Calculated properties

In experiments on KBO2 (hexagonal, R-3c), the refractive index is 1.45 (at 589 nm, along c). Within HSE06+BSE, KBO2 in I-42d is found to have a refractive index at 589 nm with excitons of 1.787.
As measured, MgS (Fm-3m) has a refractive index of 2.268 (at 589 nm, 298 K). Within HSE06+BSE, MgS in P4$_2$/mnm, tetragonal is found to have a refractive index at 589 nm with excitons of 2.190.
In the lab, unstrained LaAlO3 (R-3c) shows a refractive index of 2 (single crystal, at 611 nm). rhombohedral LaAlO$_3$ ((0001) in-plane biaxial strain of -4.5%) was studied in HSE06+BSE, where its refractive index at 589 nm with excitons equals 2.166.
ordered Ga$_{0.75}$Al$_{0.25}$N in Amm2, orthorhombic (-1.5% strain applied along the [001] axis) was studied in HSE06+BSE, where its refractive index at 589 nm with excitons equals 2.384.
Experiment gives MgAl2O4 (spinel, Fd-3m) a refractive index of 1.723 (at 589 nm, synthetic). Within HSE06+BSE, MgAl$_2$O$_4$ in Cmcm, orthorhombic is found to have a refractive index at 589 nm with excitons of 1.784.
orthorhombic LaGaO$_3$ was studied in HSE06+BSE, where its refractive index at 589 nm with excitons equals 2.167.
Within HSE06+BSE, Sr$_2$ScSbO$_6$ in C2/m, monoclinic is found to have a refractive index at 589 nm with excitons of 2.068.
Within HSE06+BSE, chalcopyrite MgSiN$_2$ in I$\bar{4}$2d, tetragonal ((001) in-plane biaxial strain of +2%) is found to have a refractive index at 589 nm with excitons of 2.166.
Experiment gives unstrained MgO (Fm-3m) a refractive index of 1.74 (at 589 nm). MgO in Fm$\bar{3}$m, cubic (+0.75% strain applied along the [111] axis) was studied in HSE06+BSE, where its refractive index at 589 nm with excitons equals 1.849.
YGa$_2$AlN$_4$ in Pm, monoclinic was studied in HSE06+BSE, where its refractive index at 589 nm with excitons equals 2.537.
Within HSE06+BSE, BeZnSe$_2$ in P$\bar{4}$m2, tetragonal is found to have a refractive index at 589 nm with excitons of 2.712.
ordered Mg$_{0.75}$Zn$_{0.25}$Se in Amm2, orthorhombic was studied in HSE06+BSE, where its refractive index at 589 nm with excitons equals 2.465.